Compound & Symmetry & System & Theory & Result \\
\hline
HfZrTi2N4 & Cmmm & Pb substituting for Hf, 1 in 4 & MACE-MPA-0 (machine-learned potential) & ΔE$_{sub}$ 7.72 eV \\
nitratine (NaNO$_3$) & - & neutral native N interstitial (N$_\text{i}$), simulation box of 30 atoms & DFT-PBE & net magnetic moment of the simulation cell (spin only) 1 Bohr magnetons; max. atomic spin moment m$_s$ 0.190 Bohr magnetons \\